* Ni$_{6}$Au$_{11}$Ge$_{7}$ [#4]: DFT-r2SCAN mass per unit volume 13.26 g/cm^3, E$_{compound}$ − E$_{competing}$ phases 67 meV/atom, crystal binding energy relative to isolated atoms 3.93 eV per atom, density of states at the Fermi energy 0.30 per eV per atom
* Sm2O2(CO3) [Cmcm]: DFT-r2SCAN mass per unit volume 6.28 g/cm^3, E$_{compound}$ − E$_{competing}$ phases -74 meV/atom
* YPbSnGe [#63]: DFT (LDA) mass per unit volume 8.37 g/cm^3, E$_{compound}$ − E$_{competing}$ phases 81 meV/atom, density of states at the Fermi energy 0.42 per eV per atom
* CuHg$_{2}$GaS$_{4}$ [#121]: DFT-r2SCAN mass per unit volume 6.24 g/cm^3, E$_{compound}$ − E$_{competing}$ phases 33 meV/atom, crystal binding energy relative to isolated atoms 2.88 eV per atom
* NaTbMgZr$_{2}$B$_{5}$ [#164]: r2SCAN+rVV10 mass per unit volume 5.03 g/cm^3, E$_{compound}$ − E$_{competing}$ phases 36 meV/atom, density of states at the Fermi energy 0.28 per eV per atom
* MoB$_{4}$ [#166]: DFT (LDA) mass per unit volume 5.79 g/cm^3, E$_{compound}$ − E$_{competing}$ phases 43 meV/atom, density of states at the Fermi energy 0.16 per eV per atom [observed: MoB4 (hexagonal): density = 6.18 g/cm³ (theoretical density)]
* LaMoN$_{3}$ [#15]: DFT-r2SCAN mass per unit volume 5.63 g/cm^3, E$_{compound}$ − E$_{competing}$ phases -10 meV/atom, crystal binding energy relative to isolated atoms 5.89 eV per atom
* Th$_{2}$NS [#166]: DFT-r2SCAN mass per unit volume 10.46 g/cm^3, E$_{compound}$ − E$_{competing}$ phases 61 meV/atom, crystal binding energy relative to isolated atoms 6.78 eV per atom, density of states at the Fermi energy 0.54 per eV per atom
* Sr$_{2}$SnSe$_{4}$ [#40]: r2SCAN+rVV10 mass per unit volume 4.79 g/cm^3, E$_{compound}$ − E$_{competing}$ phases 13 meV/atom, crystal binding energy relative to isolated atoms 4.12 eV per atom
* Na$_{4}$TiTeSe$_{3}$ [#4]: r2SCAN+rVV10 mass per unit volume 3.60 g/cm^3, E$_{compound}$ − E$_{competing}$ phases 19 meV/atom, crystal binding energy relative to isolated atoms 3.48 eV per atom
* Fe$_{2}$P [#189]: DFT-r2SCAN mass per unit volume 7.21 g/cm^3, E$_{compound}$ − E$_{competing}$ phases 19 meV/atom, crystal binding energy relative to isolated atoms 4.54 eV per atom, density of states at the Fermi energy 0.45 per eV per atom [observed: density = 6.8 g/cm³ (hexagonal, 298 K)]
* CsNaC$_{14}$Bi$_{6}$ [#168]: r2SCAN+rVV10 mass per unit volume 5.94 g/cm^3, E$_{compound}$ − E$_{competing}$ phases 51 meV/atom, crystal binding energy relative to isolated atoms 5.72 eV per atom, density of states at the Fermi energy 0.20 per eV per atom
* AgBiCu$_{15}$Ga$_{8}$Al$_{7}$Te$_{32}$ [#1]: HSEsol mass per unit volume 5.80 g/cm^3, E$_{compound}$ − E$_{competing}$ phases 16 meV/atom
* FeTaO$_{4}$ [#12]: r2SCAN+U mass per unit volume 6.51 g/cm^3, E$_{compound}$ − E$_{competing}$ phases 10 meV/atom
* TbGeSe3 [P21/c]: r2SCAN+D4 mass per unit volume 6.75 g/cm^3, E$_{compound}$ − E$_{competing}$ phases 60 meV/atom
* MgTa$_{5}$N$_{6}$ [#194]: DFT-r2SCAN mass per unit volume 13.24 g/cm^3, E$_{compound}$ − E$_{competing}$ phases 60 meV/atom, crystal binding energy relative to isolated atoms 7.17 eV per atom, density of states at the Fermi energy 0.29 per eV per atom